With r2SCAN meta-GGA, we obtain for La₆Y₅Mg (Immm) (remark: metallic, and in good metals electrons carry most of the heat) a Pugh's ratio B/G of 1.72, a longitudinal speed of sound of 3.27 km s⁻¹, a shear sound velocity of 1.87 km s⁻¹, a Debye sound velocity vD of 2.08 km s⁻¹, a Debye temperature (ΘD) of 189 K and a theoretical minimum κL of 0.36 W/(m·K).
Calculations on La₄In₃ (R3̄) with r2SCAN meta-GGA (remark: metallic, and in good metals electrons carry most of the heat) yield a Pugh's ratio B/G of 2.37, a longitudinal speed of sound of 3.09 km s⁻¹, a shear sound velocity of 1.61 km s⁻¹, a Debye sound velocity vD of 1.80 km s⁻¹, a Debye temperature (ΘD) of 170 K and a theoretical minimum κL of 0.35 W/(m·K).
Calculations on Ti₂MnPdSb₂ (R3m) with r2SCAN meta-GGA (remark: metallic, and in good metals electrons carry most of the heat) yield a Pugh's ratio B/G of 1.95, a longitudinal speed of sound of 4.84 km s⁻¹, a shear sound velocity of 2.67 km s⁻¹, a Debye sound velocity vD of 2.98 km s⁻¹, a Debye temperature (ΘD) of 331 K and a theoretical minimum κL of 0.79 W/(m·K).
With r2SCAN+rVV10, we obtain for Rb₄Au₂BiSb (Amm2) a Pugh's ratio B/G of 2.70, a longitudinal speed of sound of 2.11 km s⁻¹, a shear sound velocity of 1.05 km s⁻¹, a Debye sound velocity vD of 1.18 km s⁻¹, a Debye temperature (ΘD) of 105 K and a theoretical minimum κL of 0.21 W/(m·K).